Simulation summary

Within r2SCAN+U, CrO4Tl3 (P2_1, monoclinic) is found to have a mass density of 7.17 g/cm3 and an E_compound − E_competing phases of 11 meV per atom. B2C4Ti5 (R-3m, rhombohedral) was studied in GGA-PBE, where its mass density equals 4.55 g/cm3, its E_compound − E_competing phases equals 226 meV per atom, its cohesive energy equals 7.06 eV atom⁻¹ and its Fermi-level density of states equals 0.46 per eV per atom. SrGe2 (I41/amd) was studied in r²SCAN, where its mass density equals 5.07 g/cm3, its E_compound − E_competing phases equals 40 meV per atom, its cohesive energy equals 3.71 eV atom⁻¹ and its Fermi-level density of states equals 0.35 per eV per atom. AsLi4PbRh2 (I-42d, tetragonal) (spin-restricted) was studied in r²SCAN, where its mass density equals 7.38 g/cm3, its cohesive energy equals 3.34 eV atom⁻¹ and its Fermi-level density of states equals 0.40 per eV per atom. Within r²SCAN, PdCuBe2 (P4/mmm) (no spin) is found to have a mass density of 7.50 g/cm3, a cohesive energy of 4.21 eV atom⁻¹ and a Fermi-level density of states of 0.26 per eV per atom. hcp titanium was studied in r²SCAN, where its mass density equals 4.59 g/cm3, its cohesive energy equals 4.67 eV atom⁻¹ and its Fermi-level density of states equals 0.811 per eV per atom. Measurements on Ti (P63/mmc) find a density of 4.506 g/cm³ (hcp, 298 K) and a cohesive energy of 4.855 eV per atom (sublimation energy). Within r2SCAN+rVV10, H12K3NaO20S4 (Pc, monoclinic) is found to have a mass density of 2.21 g/cm3, an E_compound − E_competing phases of 35 meV per atom and a cohesive energy of 4.00 eV atom⁻¹. Tl2MoO4 (C2) was studied in r²SCAN, where its mass density equals 6.91 g/cm3 and its cohesive energy equals 4.70 eV atom⁻¹. F12Li5Mn3 (P1, triclinic) was studied in r2SCAN+U, where its mass density equals 3.36 g/cm3 and its E_compound − E_competing phases equals 24 meV per atom. Ba3Fe2O5 (Immm, orthorhombic) was studied in r2SCAN+U, where its mass density equals 5.95 g/cm3 and its E_compound − E_competing phases equals 27 meV per atom. Within r²SCAN, La2Pt3Sn3 (P6_3/mcm, hexagonal) (spin-restricted) is found to have a mass density of 9.84 g/cm3, a cohesive energy of 5.16 eV atom⁻¹ and a Fermi-level density of states of 0.543 per eV per atom. Within r2SCAN+rVV10, zinc aluminum telluride (ZnAl2Te4) (C2/m, monoclinic) is found to have a mass density of 4.68 g/cm3, an E_compound − E_competing phases of 53 meV per atom and a cohesive energy of 3.24 eV atom⁻¹. Measurements on ZnAl2Te4 (chalcopyrite type, I-4) find a density of 4.965 g/cm³ (calculated from X-ray cell). olivine-type sodium tetrachlorozincate was studied in r²SCAN, where its mass density equals 2.40 g/cm3, its E_compound − E_competing phases equals -20 meV per atom and its cohesive energy equals 3.07 eV atom⁻¹. MgFeMo2O8 (C2/c) was studied in r2SCAN+U, where its mass density equals 5.03 g/cm3 and its E_compound − E_competing phases equals 5 meV per atom. Within r²SCAN, CaKSb (F-43m, cubic) is found to have a mass density of 2.85 g/cm3, an E_compound − E_competing phases of 144 meV per atom and a cohesive energy of 2.67 eV atom⁻¹. CdS2Zn (Pna2_1, orthorhombic) was studied in r²SCAN, where its mass density equals 4.51 g/cm3, its E_compound − E_competing phases equals 6 meV per atom and its cohesive energy equals 3.00 eV atom⁻¹.